First-principles data

r²SCAN gives an In atom (bonded to 4 O at 2.01 to 2.14 Å) in low-density amorphous InGaZnO4 (5.53 g/cm³) (quenched sample no. 7, free of defects) (remark: such values missed their lab check, which had only other elements; a learned potential made the glass) a ¹¹⁵In NMR quadrupolar coupling parameter C_Q of 319 MHz and a quadrupolar asymmetry of 0.65.